Crystal & Symmetry & Case & Theory & Remark & Result \\
\hline
(010) NaC surface & Immm, orthorhombic & thickness t = 10.8 Å & DFT-LDA & - & E$_{vac}$ − E$_{VBM}$ 5.28 eV \\
(001) TiGeO$_{4}$ surface & P2$_{1}$/c, monoclinic & thickness t = 7.4 Å & AM05 & - & E$_{vac}$ − E$_{VBM}$ 6.33 eV \\
Ta$_{4}$Mn$_{6}$NiAu & P-3m1, trigonal & - & AM05 & doubtful: it includes the strain energy of another functional's geometry & E$_{f}$ -0.21 eV atom⁻¹ \\
Ba$_{4}$Ag$_{2}$O & P2$_{1}$/m, monoclinic & - & BEEF-vdW & - & theoretical energy band gap 0.00 eV \\
(100) BaMgAg surface & P4/nmm, tetragonal & thickness t = 7.0 Å & r2SCAN meta-GGA & doubtful & average DOS within approximately ±0.2 eV of the Fermi level 0.832 states/eV per atom \\
(10-10) ZrRuAl surface & P-62m, hexagonal & thickness t = 14.7 Å & r2SCAN meta-GGA & - & γ$_{surf}$ 1.87 J m-2 \\
La6Sn2Te3S & P-1 & Sr substituting for La (next to 2 S, 1 Sn and 3 Te), 1 in 18 & r2SCAN meta-GGA & - & unit cell dimension a 4.572 angstrom; lattice constant b 9.157 angstrom; c lattice constant 10.24 angstrom; average distance from the dopant site to its 6 nearest neighbors 3.276 angstrom; volumetric strain based on volume per atom 0.517 % \\
ordered Ge$_{0.125}$Si$_{0.875}$ & R-3m, rhombohedral & As-on-Ge substitution, biaxially strained by +0.8% in the (0001) plane ({111} in cubic notation), 14.3% replaced by arsenic & GGA-PBEsol & - & unit cell dimension a 4.953 angstrom; c lattice constant 24.83 angstrom; average distance from the dopant site to its 6 nearest neighbors 2.577 angstrom; volumetric strain based on volume per atom 0.188 % \\
(100) La$_{2}$Zn$_{2}$In surface & P4/mbm, tetragonal & thickness t = 14.4 Å & HSE06 hybrid DFT & - & average DOS within approximately ±0.2 eV of the Fermi level 0.678 states/eV per atom \\
(11-20) CaCuZnAl surface & R3m, rhombohedral & thickness t = 6.4 Å & HSE06 hybrid DFT & - & workfunction 3.95 eV \\
HfRhGe & P-62m, hexagonal & - & r2SCAN+SOC & - & average DOS within approximately ±0.2 eV of the Fermi level 0.568 states/eV per atom \\
La2RhPtP2 & P3m1 & neutral La vacancy, 54-atom cell & GGA-PBEsol & - & average DOS within approximately ±0.4 eV of the Fermi level 0.502 states/eV per atom \\